r²SCAN+D3(BJ) run on indium monoselenide (C2/m, #12), -4.5% uniaxial deformation along [001] (remark: doubtful: it relaxed to a cell whose proportions differ from the given one's by over 8%) finished: average volume per atom = 26.1 Å3/atom
DFT (r2SCAN) run on MgZn3O4 (R-3m, #166), at p = 4 GPa finished: average volume per atom = 9.4 Å3/atom
DFT (r2SCAN) run on Mg4STe3 (Cm, #8), (001) plane strained biaxially by -2% finished: theoretical VBM–CBM gap = 2.53 eV
DFT (PBEsol) run on Li2CdSnBr6 (R3, #146), (10-10) plane strained biaxially by +1.5% finished: wavenumber of the lowest-lying optical phonon at the Brillouin zone centre (negative if imaginary) = 49.51 cm^-1
MACE-MPA-0 (machine-learned potential) run on YNi3Au2 (P6/mmm, #191) finished: wavenumber of the lowest-lying optical phonon at the Brillouin zone centre (negative if imaginary) = 28.45 cm^-1
DFT (r2SCAN) run on Nb5Cr (Cmmm, #65) finished: longest Cr–neighbour distance in the first coordination sphere = 2.857 Å
DFT (PBEsol) run on La4Ga2Si3Ge3 (C2, #5) finished: DOS within ~0.4 eV of EF = 0.430 states/eV per atom
DFT (PBEsol) run on Zr3In3Al2 (P-62m) finished: DOS within ~0.2 eV of EF = 0.639 states/eV per atom, isotropic shear modulus μ (Hill approximation) = 55.46 GPa, Young's modulus (Voigt–Reuss–Hill average) = 139.9 GPa, elastic stiffness coefficient c11 = 150.6 GPa, elastic stiffness coefficient c12 = 61.57 GPa, elastic stiffness coefficient c13 = 78.92 GPa
DFT (PBEsol) run on BeCdHgSe3 (P3m1) finished: isotropic shear modulus μ (Hill approximation) = 17.96 GPa, Young's modulus (Voigt–Reuss–Hill average) = 48.65 GPa, elastic stiffness coefficient c11 = 73.66 GPa, elastic stiffness coefficient c12 = 40.41 GPa, elastic stiffness coefficient c13 = 42.22 GPa
LDA+SOC run on ScPt2In (P4/mmm, #123) finished: DOS within ~0.2 eV of EF = 0.457 states/eV per atom, ⟨vF⟩ = 5.333 10⁵ m/s
DFT (r2SCAN) run on Cs2Li2SeTe (P4mm, #99) finished: mh* (harmonic average over directions) = 0.914 m0
PET-OMat-S (machine-learned potential) run on ScNiF6 (R-3, #148), at p = 1.5 GPa (remark: without LO-TO splitting) finished: highest-frequency Γ mode without LO–TO splitting = 619 cm^-1
PET-OMAD-S (machine-learned potential) run on Mg4Ga4PN3 (I4mm, #107) finished: formation energy per atom = -0.39 eV/atom
DFT (PBEsol) run on Hf2CSe (R3m, #160) finished: bulk modulus B0 = 175 GPa
WC run on bismuth telluride (P2_1/m, #11) finished: theoretical VBM–CBM gap = 0.74 eV; vs expt.: Bi2Te3 (R-3m): band gap 0.15 eV (300 K)
PET-OMat-S (machine-learned potential) run on K2HgSe2 (I4/mmm, #139) finished: isotropic shear modulus μ (Hill approximation) = 4.71 GPa, Young's modulus (Voigt–Reuss–Hill average) = 12.65 GPa, elastic stiffness coefficient c11 = 21.79 GPa, elastic stiffness coefficient c12 = 10.34 GPa, elastic stiffness coefficient c13 = 5.72 GPa, elastic stiffness coefficient c33 = 33.58 GPa
hybrid DFT (HSE06) run on SnGeSi (C2/m, #12), (100) plane strained biaxially by -1.6% finished: wavenumber of the lowest-lying optical phonon at the Brillouin zone centre (negative if imaginary) = 59.62 cm^-1
DFT (PBEsol) run on MgZn2Se3 (P3m1) finished: volumetric mass density = 4.591 g/cm³, mean nearest-neighbour (NN) spacing = 2.460 Å, lattice constant a = 4.050 Å, unit-cell parameter c = 9.982 Å, ⟨d⟩ from the Se site to its 4 NNs = 2.486 Å
HSE06+D3 run on tetrafluoroethylene (P2_1/c, #14), at p = 4 GPa finished: lattice constant a = 4.243 Å, unit-cell parameter c = 5.959 Å, volumetric mass density = 2.634 g/cm³, mean nearest-neighbour (NN) spacing = 1.313 Å, minimum first-shell distance around F = 1.314 Å, longest F–neighbour distance in the first coordination sphere = 1.315 Å
MACE-MPA-0 (machine-learned potential) run on Ti2WNi (Fm-3m, #225), +0.5% uniaxial deformation along [001] (remark: without LO-TO splitting) finished: highest-frequency Γ mode without LO–TO splitting = 195 cm^-1
PET-OMat-S (machine-learned potential) run on ZnGaSn (Fmmm, #69) (remark: doubtful: it relaxed to a cell whose proportions differ from the given one's by over 8%) finished: bulk modulus B0 = 53 GPa
DFT (r2SCAN) run on LuAP (P2_1/m, #11) finished: average volume per atom = 12.7 Å3/atom
DFT (r2SCAN) run on Rb3LaBr6 (R-3, #148) (remark: without LO-TO splitting) finished: highest-frequency Γ mode without LO–TO splitting = 158 cm^-1
PBEsol+DMFT run on Pd3In (Pm-3m), +2% uniaxial strain along [001], other dimensions held finished: largest persistent d-electron local moment in the paramagnet = 0.035 μB, highest instantaneous on-site magnetic moment of the d electrons = 0.676 μB, mass enhancement m*/m = 1.054
hybrid DFT (HSE06) run on La4As (Pm-3m, #221) (remark: without LO-TO splitting) finished: highest-frequency Γ mode without LO–TO splitting = 201 cm^-1
DFT (PBEsol) run on Ru2CuAl (Fm-3m) finished: bulk modulus B0 = 230 GPa
MACE-MPA-0 (machine-learned potential) run on WRu2Ir (Ama2, #40) finished: formation energy per atom = -0.22 eV/atom
vdW-DF run on BaSbAs (Amm2, #38), at p = 3 GPa (remark: doubtful) finished: DOS within ~0.2 eV of EF = 0.296 states/eV per atom
MACE-MPA-0 (machine-learned potential) run on ZrMoNbN3 (P3m1, #156) finished: elastic stiffness coefficient c44 = 98.46 GPa, Poisson's ratio (Voigt–Reuss–Hill average) = 0.376, polycrystalline longitudinal sound velocity = 6.508 km s⁻¹, S-wave velocity of the polycrystalline material = 2.903 km s⁻¹, Debye characteristic temperature from elastic data = 433.0 K
DFT (PBEsol) run on argutite (germanium dioxide), (110) plane strained biaxially by -2.25% finished: total energy per atom referenced to zero strain = 20.65 meV atom⁻¹, ⟨σ∥⟩ (tension positive) = -16.38 GPa
DFT (r2SCAN) run on zinc silicon nitride (R-3m, #166), +0.5% uniaxial deformation along [0001] finished: theoretical VBM–CBM gap = 2.87 eV
r²SCAN+rVV10 run on LuAlTa2O8 (Cmmm, #65) finished: average volume per atom = 11.4 Å3/atom